With r2SCAN+rVV10 with HSE06 band edges, we obtain for I-42d AgGaTe₂(103)/C2/m Ga₂O₃(100) a valence offset (film less substrate) of 2.65 eV and a conduction offset (film less substrate) of -0.462 eV.